{"formula": "AgIn2", "sg": "Fm-3m", "xc": "r2SCAN+rVV10", "remark": "doubtful", "density of states within about 0.4 eV of the Fermi level [states/eV per atom]": 0.331}
{"formula": "orthorhombic Ba3Pd2Cd2", "sg": "Immm", "xc": "r2SCAN meta-GGA", "volume [Å³ per atom]": 32.5}
{"formula": "trigonal Ti2Sn3S8Se2", "sg": "P3m1", "case": "neutral antisite Sn on the Ti sublattice (site 2 of 2), 45 atoms/cell", "xc": "r2SCAN+D3(BJ)", "net spin moment of the cell [μB]": 0.000, "largest spin moment on one atom [μB]": 0.000}
{"formula": "rhombohedral MnB2GeO6", "sg": "R-3", "xc": "r2SCAN meta-GGA", "largest spin moment on one atom [μB]": 4.469}
{"formula": "trigonal ZrPt2S3Se3", "sg": "P3m1", "case": "Se-site As (site 2 of 3), on 1 of 12 sublattice sites", "xc": "r2SCAN+D3(BJ)", "lattice constant a [Å]": 3.675, "lattice constant c [Å]": 16.06, "mean distance from the doped site to its 3 nearest neighbours [Å]": 2.464, "change in volume per atom [%]": -2.196}
{"formula": "TiPo", "sg": "P63/mmc", "case": "(10-10) surface, 12.9 Å film", "xc": "DFT-LDA", "density of states within about 0.2 eV of the Fermi level [states/eV per atom]": 1.119}
{"formula": "orthorhombic BaSrNiO4", "sg": "Cmcm", "xc": "r2SCAN meta-GGA", "remark": "doubtful: it includes the strain energy of another functional's geometry", "energy of mixing from Ba2NiO4 and Sr2NiO4 in the I4/mmm structure [meV/atom]": 9.465}
{"formula": "Na3Cu2SbO6", "sg": "C2/m", "xc": "GAM", "remark": "not the ground state", "largest spin moment on one atom [μB]": 0.532}
{"formula": "orthorhombic Ca2PdCuAl4(010) surface", "sg": "Amm2", "case": "slab thickness = 8.3 Å", "xc": "HSE06 hybrid DFT", "work function [eV]": 3.85}
{"formula": "Li2MgCoF6", "sg": "R3", "xc": "CAM-B3LYP", "calculated band gap [eV]": 8.75}
{"formula": "orthorhombic lead zirconate", "sg": "Pbam", "case": "Pb-site Ag (8-fold site), on 1 of 8 sublattice sites", "xc": "MACE-MPA-0 (machine-learned potential)", "substitution energy [eV]": 2.14}
{"formula": "Pd2ZnSi2", "sg": "C2/m", "xc": "HSE06 hybrid DFT", "volume [Å³ per atom]": 16.0}
{"formula": "monoclinic Nb2Rh5Pt5(100) surface", "sg": "C2/m", "case": "slab thickness = 15.6 Å", "xc": "DFT (PBEsol)", "density of states within about 0.2 eV of the Fermi level [states/eV per atom]": 1.035}
{"formula": "tetragonal MnIr2Al3", "sg": "P4/mmm", "xc": "HSEsol", "density of states within about 0.4 eV of the Fermi level [states/eV per atom]": 0.234, "spin polarisation near the Fermi level [%]": -49.17, "largest spin moment on one atom [μB]": 3.580}
{"formula": "trigonal RbGeSbBr6", "sg": "P312", "xc": "SevenNet-0 (machine-learned potential)", "volume [Å³ per atom]": 40.8}
{"formula": "orthorhombic Na3Ca2TaO6(001) surface", "sg": "Fddd", "case": "slab thickness = 14.6 Å", "xc": "DFT (PBEsol)", "calculated band gap [eV]": 2.80}
{"formula": "trigonal CrTiHfN3", "sg": "P3m1", "xc": "MACE-MPA-0 (machine-learned potential)", "remark": "not the ground state", "volume [Å³ per atom]": 9.8}
{"formula": "hexagonal Ca3CuIn3Si2(10-10) surface", "sg": "P-62m", "case": "slab thickness = 18.7 Å", "xc": "r2SCAN meta-GGA", "mean distance to the nearest neighbour [Å]": 2.844, "distance between the film's outermost nuclei [Å]": 17.65, "shortest distance between two atoms [Å]": 2.699}
{"formula": "BaLaPd2P2", "sg": "P-3m1", "xc": "r2SCAN meta-GGA", "lattice constant a [Å]": 4.246, "lattice constant c [Å]": 8.754, "density [g/cm³]": 6.696, "mean distance to the nearest neighbour [Å]": 2.724, "shortest distance between two atoms [Å]": 2.452}
{"formula": "HfVSnS6", "sg": "Cm", "case": "sheet, 2 layers", "xc": "r2SCAN+rVV10", "net moment [μB per atom]": 0.11}
{"formula": "tetragonal SrNbNO2(100) surface", "sg": "I4cm", "case": "slab thickness = 11.1 Å", "xc": "HLE17", "electron affinity [eV]": 4.17}
{"formula": "monoclinic Rb4Na2BiAs", "sg": "C2/m", "xc": "HSEsol", "remark": "doubtful: it includes the strain energy of another functional's geometry", "energy of mixing from Rb2NaBi and Rb2NaAs in the P63/mmc structure [meV/atom]": 10.12}
{"formula": "tetragonal ordered Mg0.4Cd0.6Se", "sg": "I-4m2", "case": "Se-site Bi (site 1 of 3), on 1 of 25 sublattice sites", "xc": "DFT (PBEsol)", "substitution energy [eV]": 2.72}
{"formula": "K2MnGeF6", "sg": "R-3", "case": "(10-10) surface, 5.2 Å film", "xc": "PBEsol+DMFT", "largest lasting moment of a d shell in the paramagnet [μB]": 4.897, "largest instantaneous moment of a d shell [μB]": 4.907}